Calculated properties

[r2SCAN] In3SnBi (P21/m) (remark: doubtful): electronic density of states near the Fermi level (within about 0.2 eV) = 0.280 states/eV per atom